F/Si(100) at a coverage of 13.5 atoms/nm² (starting from the clean p(2×2) buckled-dimer surface), one impact of a neutral 25 eV Ar atom, perpendicular impact on a slab at 0 K, lateral offsets of 0.72 Å from F lying 1.0 Å above the uppermost host atom and 1.81 Å from Si lying 0.2 Å below it, depth positive below that atom by r2SCAN molecular dynamics (remark: one trajectory, not a mean) => nearest-neighbor distance of the projectile at t = 41 fs 2.16 Å, nearest-neighbor distance of the projectile at t = 55.1 fs 2.10 Å, nearest-neighbor distance of the projectile at t = 105 fs 2.77 Å, nearest-neighbor distance of the projectile at t = 158.2 fs 2.63 Å, nearest-neighbor distance of the projectile at t = 185.2 fs 2.78 Å, nearest-neighbor distance of the projectile at t = 238.8 fs 3.31 Å
bare Pt(111), one impact of a neutral 4 eV Xe atom, incident at 45° from the normal, on a line that passes 1.40 Å from Pt at the top and 1.12 Å from Pt at the top, slab at 0 K, depths below the host's highest atom, negative above it by r2SCAN molecular dynamics (remark: one trajectory, not a mean) => nearest-neighbor distance of the projectile at t = 1.3 fs 4.44 Å, nearest-neighbor distance of the projectile at t = 27.2 fs 3.96 Å, nearest-neighbor distance of the projectile at t = 53.7 fs 3.52 Å, nearest-neighbor distance of the projectile at t = 80.2 fs 3.16 Å, nearest-neighbor distance of the projectile at t = 107.4 fs 2.87 Å, nearest-neighbor distance of the projectile at t = 136.8 fs 2.55 Å
bare W(100), one impact of a neutral 15 eV He atom, incident along the normal, on a line that passes 0.70 Å from W at the top and 1.57 Å from W 1.5 Å below the top, slab at 0 K, depths below the host's highest atom, negative above it by r2SCAN molecular dynamics (remark: one trajectory, not a mean) => nearest-neighbor distance of the projectile at t = 0.5 fs 3.49 Å, nearest-neighbor distance of the projectile at t = 2.9 fs 2.86 Å, nearest-neighbor distance of the projectile at t = 5.3 fs 2.24 Å, nearest-neighbor distance of the projectile at t = 7.8 fs 1.63 Å, nearest-neighbor distance of the projectile at t = 11.1 fs 1.18 Å, nearest-neighbor distance of the projectile at t = 14 fs 1.65 Å
adsorbate-free monoclinic HfO2(-111), one impact of a neutral 15 eV Ar atom, perpendicular impact on a slab at 0 K, lateral offsets of 0.80 Å from O lying 1.2 Å below the uppermost host atom and 1.59 Å from Hf lying 1.2 Å below it, depth negative above that atom by r2SCAN molecular dynamics (remark: one trajectory, not a mean) => nearest-neighbor distance of the projectile at t = 53.2 fs 2.18 Å, nearest-neighbor distance of the projectile at t = 75.5 fs 2.28 Å, nearest-neighbor distance of the projectile at t = 114.5 fs 3.05 Å, nearest-neighbor distance of the projectile at t = 132.5 fs 3.23 Å, nearest-neighbor distance of the projectile at t = 150.5 fs 3.71 Å, nearest-neighbor distance of the projectile at t = 186 fs 4.14 Å